Simulation summary

When a neutral Si-site vacancy (V_Si) (site 3 of 3) in TiFe₄Si₃ (P4/mmm) (32-atom cell, from the pure elements) is calculated with PET-OMAD-S (machine-learned potential), the E_form is 2.36 eV.
When a neutral H interstitial in CsGaP (Immm) (30-atom cell, from the pure elements) is calculated with optPBE-vdW (remark: doubtful: it includes the strain energy of another functional's geometry), the E_form is 0.07 eV.